First-principles data

Within r²SCAN, CaZnTi2O6 (C2/c) is found to have a number of electrons in occupied 3d states per Zn atom of 9.9, a normalized first moment of the occupied Zn 3d projected density of states about the VBM of -4.19 eV, a number of electrons in occupied 3d states per Ti atom of 2.0, a normalized first moment of the occupied Ti 3d projected density of states about the VBM of -2.77 eV, a number of electrons in occupied 2p states per O atom of 5.0 and a normalized first moment of the occupied O 2p projected density of states about the VBM of -2.05 eV.
Within r2SCAN+rVV10, C14H8O2N2Br2 (P-1, no. 2) is found to have a number of electrons in occupied 2p states per C atom of 2.5, a normalized first moment of the occupied C 2p projected density of states about the VBM of -5.75 eV, a number of electrons in occupied 1s states per H atom of 0.6, a normalized first moment of the occupied H 1s projected density of states about the VBM of -7.34 eV, a number of electrons in occupied 2p states per O atom of 4.6 and a normalized first moment of the occupied O 2p projected density of states about the VBM of -4.09 eV.
Li4CuWO6 (C2, no. 5) was studied in r2SCAN+U, where its electric field gradient V_zz at Cu equals 21.9 ×10²¹ V/m², its asymmetry parameter η of the Cu EFG tensor equals 0.09, its absolute value of eQV_zz/h at the copper nucleus equals 117 MHz, its highest nuclear quadrupole resonance frequency of copper equals 58.4 MHz, its electric field gradient V_zz at W equals -18.7 ×10²¹ V/m² and its asymmetry parameter η of the W EFG tensor equals 0.37.
LaY2Ru (Cmcm, no. 63) was studied in r²SCAN, where its formation energy from the elements equals -0.25 eV/atom.
Ba2AlF7 (C2/c, no. 15) was studied in r2SCAN + spin-orbit coupling, where its r2SCAN gap with SOC equals 7.51 eV.
V2Pd8Ga (C2/m, no. 12) was studied in r²SCAN, where its net spin moment equals 0.00 Bohr magnetons per atom.
Within r²SCAN, FePd7Cu4 (P-3m1) is found to have a mean atoms-in-molecules (AIM) charge on Fe of 0.84 e, a mean atoms-in-molecules (AIM) charge on Pd of -0.25 e and a mean atoms-in-molecules (AIM) charge on Cu of 0.23 e.
Within r²SCAN, NiMo2Re2S8 (Imm2, no. 44) is found to have a theoretical band gap of 0.52 eV.
Within r²SCAN, MnPd4Ag (C2/m, no. 12) is found to have a density of states at the Fermi level of 0.50 per eV per atom.
Within r²SCAN, CaMn2Si2 (I4/mmm, no. 139) is found to have a Ca 3d PDOS at E_F (states/eV/Ca atom) of 0.15, a Mn 3d PDOS at E_F (states/eV/Mn atom) of 0.51 and a Si 3p PDOS at E_F (states/eV/Si atom) of 0.15.
Within r²SCAN, La2Ni3Si2 (C2/m, no. 12) is found to have a real part ε_1 of the complex permittivity for 633 nm light of -1.6 and an imaginary part of the dielectric function at 633 nm of 20.
Within r²SCAN, TiNbMo6 (Amm2, no. 38) is found to have a shear modulus of 94.3 GPa, a Young's modulus of 250 GPa, a Poisson's ratio of 0.33, a calculated density of 9.38 g/cm3, a bulk modulus (K) of 239 GPa and a Ranganathan–Ostoja-Starzewski anisotropy index of 0.48.
Li2SrCeF8 (I-4, no. 82) was studied in HSE06, where its theoretical band gap equals 4.80 eV.
Within r2SCAN+rVV10, BaZnAs2 (I4/mmm, no. 139) (remark: metallic, and in good metals electrons carry most of the heat) is found to have a ratio of bulk to shear moduli (K/G) of 1.52, a v_l of 4.18 km s⁻¹, a transverse acoustic velocity of 2.48 km s⁻¹, a mean sound speed of 2.74 km s⁻¹, a Debye characteristic temperature of 281 K and a minimum lattice thermal conductivity of 0.60 W m⁻¹ K⁻¹.
Pd(SeO3)2 (P21/c, no. 14) was studied in r²SCAN, where its stiffness coefficient c11 equals 125 GPa, its stiffness coefficient c12 equals 33.0 GPa, its stiffness coefficient c13 equals 25.7 GPa, its stiffness coefficient c22 equals 36.3 GPa, its stiffness coefficient c23 equals 30.6 GPa and its stiffness coefficient c33 equals 59.1 GPa.
ScHCl (R-3m, no. 166) was studied in r2SCAN+rVV10, where its ε_2^inter(3 eV) equals 1.6 and its ε_2^inter(5 eV) equals 1.6.
Within r2SCAN+U, HgCoPuO6 (P-31c, no. 163) is found to have a theoretical band gap of 0.90 eV.
Within r2SCAN shifted to the HSE06 gap, BiAuO3 (Cmcm) is found to have a refractive index at 589 nm for light polarized along a of 4.15, a refractive index n along [010] at λ = 589 nm of 2.47 and a c-axis refractive index at 589 nm of 2.72.
HfAu3Al (Pm-3m) was studied in r²SCAN, where its number of electrons in occupied 5d states per Hf atom equals 3.1, its centre of gravity of the occupied Hf 5d states with respect to the Fermi energy equals -3.05 eV, its number of electrons in occupied 5d states per Au atom equals 9.6, its centre of gravity of the occupied Au 5d states with respect to the Fermi energy equals -5.16 eV, its number of electrons in occupied 3p states per Al atom equals 2.7 and its centre of gravity of the occupied Al 3p states with respect to the Fermi energy equals -3.92 eV.
Within r²SCAN, CaRuIn4 (Pmma, no. 51) is found to have a stiffness coefficient c44 of 44.1 GPa, a stiffness coefficient c55 of 28.0 GPa and a stiffness coefficient c66 of 45.2 GPa.
Within HSE06, RbIn4I5 (I4/m, no. 87) is found to have a theoretical band gap of 2.16 eV.
Within r2SCAN+rVV10, ordered CsBr0.2Cl0.8 (I4/m, no. 87) is found to have a mean atoms-in-molecules (AIM) charge on Cs of 0.85 e, a mean atoms-in-molecules (AIM) charge on Br of -0.83 e and a mean atoms-in-molecules (AIM) charge on Cl of -0.86 e.
MnFe3Ga2 (C2/c) was studied in r²SCAN, where its on-site magnetic moment m_Mn equals 3.12 μB.
Within r2SCAN+rVV10 shifted to the HSE06 gap, C12H12Cu2N8 (P21/c) is found to have a refractive index in the long-wavelength limit of 1.87, an ion-clamped dielectric constant of 3.51, a refractive index n (λ = 589 nm) of 1.97, a birefringence Δn at long wavelengths of 0.390, a birefringence Δn at 589 nm of 0.475 and an Abbe number (ν_d) of 8.7.